Crystal; Symmetry; System; Method; Remark; Result
Mg2ZrPt3; P4/mmm; neutral Pt vacancy (next to 8 Mg and 4 Pt), 24-atom cell, from the pure elements; MS-B86bl; doubtful: it includes the strain energy of another functional's geometry; ΔEf 1.70 eV
orthorhombic TiMo3; Cmmm, no. 65; (010) face, 6.7 Å slab; PBEsol; -; computed E_gap 0.00 eV
orthorhombic SnPtS2Te2; Imm2, no. 44; -; PET-OMat-S (machine-learned potential); -; ΔHf -0.27 eV/atom
tetragonal MgNb2Ir2; P4/mbm, no. 127; -; PET-OMat-S (machine-learned potential); without LO-TO splitting; highest optical phonon frequency at Γ 245 1/cm
monoclinic KLiZnTe2; C2/m, no. 12; (100) face, 12.0 Å slab; HSE06; -; computed E_gap 2.38 eV
monoclinic AgCrTiS4; P2/m, no. 10; cadmium at the chromium position, substitution level 1/4; HSE06; -; "computed largest gap near EF 0.467 eV; total magnetization of the cell 8 Bohr magnetons; largest atomic spin magnetic moment 3.020 Bohr magnetons"
orthorhombic MgCd2ZnTe4; Pmm2, no. 25; beryllium at the magnesium position, substitution level 1/4; WC; -; "computed largest gap near EF 1.038 eV; computed E_gap (HOMO-LUMO) 1.038 eV"
triclinic TlHgInBrCl5; P1, no. 1; -; LDA; doubtful: it relaxed to a cell whose proportions differ from the given one's by over 8%; average electron effective mass 1.10 m_0